Calculations on HfWTi2Si4 [Pmm2, orthorhombic] (P = 9 GPa) with PBEsol yield a DOS near E_F (about ±0.2 eV) of 0.439 states/eV per atom.
Calculations on Ga6As5Sb [P3m1, trigonal] with PBEsol yield a second-order elastic constant C44 of 35.10 GPa, a VRH Poisson's ratio of 0.252, a Vickers hardness (empirical model) of 5.817 GPa, a longitudinal wave speed c_L in a polycrystal of 4.659 km/s, a transverse wave speed c_T in a polycrystalline solid of 2.683 km/s and a Θ_D (elastic) of 309.0 K.